| Compound | Symmetry | Method | Result |
|---|---|---|---|
| shandite-type Ni3S2Tl2 | - | DFT (r2SCAN) | absorption cross section per particle volume (C_abs/V) for a small sphere immersed in water, 400 to 700 nm 17 μm²/μm³; absorption cross section per particle volume (C_abs/V) for a small sphere immersed in water, 700 to 1350 nm 7.0 μm²/μm³ |
| BeRb2Se4Si | Fddd, no. 70 | r2SCAN+rVV10 | electron effective mass m* 1.10 m0 |
| AgAlZr2 | Pmmm, no. 47 | DFT (r2SCAN) | zz component of the Zr electric-field-gradient tensor in its principal axis system -5.55 ×10²¹ V/m²; quadrupole asymmetry parameter for zirconium 0.64; modulus of the zirconium nuclear quadrupole coupling e²Qq/h 23.6 MHz; highest-frequency Zr NQR line 6.62 MHz; zz component of the Ag electric-field-gradient tensor in its principal axis system -5.12 ×10²¹ V/m²; quadrupole asymmetry parameter for silver 0.61 |
| Al8CoRh2 | Immm, no. 71 | DFT (r2SCAN) | interband contribution to ε2 at 3 eV 20; interband contribution to ε2 at 5 eV 11 |
| C13H15NO5S | P-1, no. 2 | r2SCAN+rVV10 | electron eff. mass (11° off the (100) normal) 1.2 m0; effective electron mass at 3° to the c direction 3.7 m0; electron effective mass at 2° from the normal to the ac plane 38 m0 |
| Ag3AuBa2Zn4 | P-4m2, no. 115 | DFT (r2SCAN) | reflectance at 450 nm 67 %; reflectance at 550 nm 71 %; reflectance at 633 nm 65 %; reflectance at 650 nm 65 % |
| Ge4La2MgNi3 | P-4m2, no. 115 | DFT (r2SCAN) | single-crystal elastic constant C11 180 GPa; single-crystal elastic constant C12 50.8 GPa; single-crystal elastic constant C13 76.8 GPa; single-crystal elastic constant C33 154 GPa; single-crystal elastic constant C44 70.5 GPa; single-crystal elastic constant C66 47.8 GPa |
| C19H19NS | P2_1, no. 4 | r2SCAN+rVV10 | formation enthalpy 0.02 eV/atom |
| AgCuZrS3 | Cmcm | r2SCAN shifted to the HSE06 gap | refractive index extrapolated to infinite wavelength 3.11; high-frequency dielectric constant 9.65; n at 589 nm 3.58; Δn(λ → ∞) 0.311; birefringence at 589 nm 0.533; energy at which direct absorption first reaches 1 per micrometre 1.44 eV |
| Cu2Ni5W | I4/mmm, no. 139 | DFT (r2SCAN) | maximum ρλ over the transport axes 14.0 ×10⁻¹⁶ Ω m² |
| InNb6S8 | P-3 | DFT (r2SCAN) | average Bader volume per In atom 27.2 Å3; average Bader volume per Nb atom 13.3 Å3; average Bader volume per S atom 21.0 Å3 |
| Mg2NiZn3 | R-3m, no. 166 | DFT (r2SCAN) | dip position in the reflection spectrum 620 nm; reflectivity at the dip 61 % |